DFT results

We ran PBEsol on LaYAl2O6 (Imm2) (under +5.4% shear between [001] and [100]) and found that its hole mass (harmonic mean over directions) is 1.565 m_e, its energy relative to the unstrained cell is 8.975 meV/atom and its shear stress is 5.044 GPa.
When Zr3N2O3 (Cmc2_1) (-0.75% equibiaxial strain in (001)) is calculated with PBE, the hole mass (harmonic mean over directions) is 1.756 m_e, the energy relative to the unstrained cell is 1.950 meV/atom and the mean in-plane stress, positive in tension is -2.669 GPa.
When chalcopyrite cadmium silicon diarsenide (I-42d) is calculated with PBEsol, the hole mass (harmonic mean over directions) is 0.103 m_e.
We ran PBE on 6H-carborundum (+1% equibiaxial strain in (10-10)) and found that its hole mass (harmonic mean over directions) is 0.652 m_e, its energy relative to the unstrained cell is 3.283 meV/atom and its mean in-plane stress, positive in tension is 5.168 GPa. Experimentally, SiC (6H, P63mc) has a hole mass of 1 m_e (p-type, Hall measurements).
We ran PBE+D3(BJ) on ordered W0.5Mo0.5S0.5Se1.5 (P3m1) (under uniaxial strain of -1% in the [11-20] direction) and found that its hole mass (harmonic mean over directions) is 0.860 m_e, its energy relative to the unstrained cell is 1.220 meV/atom and its uniaxial stress, positive in tension is -1.998 GPa.
We ran SCAN on Al3InN4 (Pm-3m) (-2% uniaxial strain along [110]) (remark: doubtful) and found that its hole mass (harmonic mean over directions) is 0.413 m_e.
We ran PBEsol on ordered Si0.5Ge0.5 (R3m) and found that its hole mass (harmonic mean over directions) is 0.130 m_e.
When sodium iodide (NaI) (Fm-3m) is calculated with MS2, the hole mass (harmonic mean over directions) is 0.846 m_e.
When a sheet of W2Mo2S7Se (+1% biaxial strain in its plane) is calculated with PBE, the hole mass (harmonic mean over directions) is 2.532 m_e, the energy relative to the unstrained cell is 2.695 meV/atom and the mean in-plane stress, positive in tension is 1.588 N/m.
We ran PBEsol on InGa5P6 (P3m1) and found that its hole mass (harmonic mean over directions) is 0.304 m_e.
When Ge2HfSiN4O2 (P1) (-1% uniaxial strain along [010]) is calculated with PBEsol, the hole mass (harmonic mean over directions) is 4.063 m_e.
When an atomically thin sheet of PbTiBr6 is calculated with GLLB-SC, the hole mass (harmonic mean over directions) is 1.205 m_e.